Calculated properties

When RbLiCeCl₆ (P-31c) is calculated with r²SCAN+rVV10, the occupied Cl 3p band center relative to the valence band maximum is -0.86 eV.
We ran r²SCAN+U on schneiderhöhnite (Fe₄As₅O₁₃) and found that its shear modulus of elasticity is 30.2 GPa, its modulus of elasticity in tension is 75.3 GPa, its transverse contraction ratio is 0.25, its density is 4.44 g/cm³, its bulk modulus (K) is 47.3 GPa and its Ranganathan–Ostoja-Starzewski anisotropy index is 0.98. When Fe4As5O13 (P-1) is measured, the density is 4.3 g/cm³ (schneiderhöhnite).
We ran r2SCAN meta-GGA on Pd₆BP (R-3) and found that its E_f is -0.35 eV/atom.
When Co₂Sb₃ (R-3c) is calculated with r2SCAN meta-GGA, the nearest-neighbour Co–Sb distance is 2.51 Å.
When GeP3 (R-3m) is calculated with r2SCAN meta-GGA (remark: metallic, and in good metals electrons carry most of the heat), the Wiedemann–Franz estimate of κ_e at T = 300 K is 35 W/mK, the B/G ratio is 1.41, the longitudinal elastic wave velocity (v_l) is 5.24 km s⁻¹, the S-wave velocity V_S is 3.16 km s⁻¹, the average acoustic velocity is 3.50 km s⁻¹, the Debye temperature θ_D is 396 K and the minimum lattice thermal conductivity is 0.93 W/mK.
We ran r2SCAN meta-GGA on Ti3MoGa (Cmcm) and found that its CIELAB lightness is 81, its CIELAB a* (+ red, − green) is 1, its b* (CIELAB color) is 2 and its C*_ab is 2.
We ran r2SCAN meta-GGA on AgSbSeS (P4/mmm) and found that its atomic volume is 22.2 Å³/atom.
When Pt2InGa3 (Pmc21) is calculated with r2SCAN meta-GGA, the intensity reflection coefficient at 450 nm is 56 %, the intensity reflection coefficient at 550 nm is 59 %, the intensity reflection coefficient at 633 nm is 61 % and the intensity reflection coefficient at 650 nm is 62 %.
When ordered Cs₀.₅K₀.₅BF₄ (R-3m) is calculated with r2SCAN meta-GGA, the atomic volume is 15.5 Å³/atom.
We ran r2SCAN meta-GGA on LaPd₂SbAs (P4/nmm) and found that its density of states at the Fermi level with spin-orbit coupling is 0.32 per eV per atom.
We ran r2SCAN meta-GGA on MgInGa6 (Pmm2) and found that its hyperbolic window width is 0.00 eV and its average interband ε₂ between 800 and 2500 nm is 96.
We ran r²SCAN+U on Ba₂CuFe₂F₁₄ (C2/c) and found that its nearest-neighbour Fe–F distance is 1.79 Å, its nearest-neighbour Cu–F distance is 1.86 Å and its nearest-neighbour Ba–F distance is 2.59 Å.